Simulation summary

Q: What does transition-state theory on rev-vdW-DF2//r²SCAN+rVV10 (no better than guessing on published processes) give for the initial uptake of HfCl4 with no inhibitor on bare Cu(111) versus 4H-SiC(0001), with one H on each top Si atom (precursor partial pressure 10 Pa) (remark: this method missed its lab check on sticking probabilities; first steps on ideal surfaces, not a film's selectivity; the limits are for a further step that takes 1 s or no time; this approach missed its lab check on selectivity)?
A: The lower limit of log10 of the uptake rate on Cu(111) over that on H-terminated SiC (150 °C) is 11.7, the lower limit of log10 of the uptake rate on Cu(111) over that on H-terminated SiC (250 °C) is 7.3, the lower limit of log10 of the uptake rate on Cu(111) over that on H-terminated SiC (350 °C) is 4.2, the upper limit of log10 of the uptake rate on Cu(111) over that on H-terminated SiC (150 °C) is 34.1, the upper limit of log10 of the uptake rate on Cu(111) over that on H-terminated SiC (250 °C) is 28.4 and the upper limit of log10 of the uptake rate on Cu(111) over that on H-terminated SiC (350 °C) is 24.5.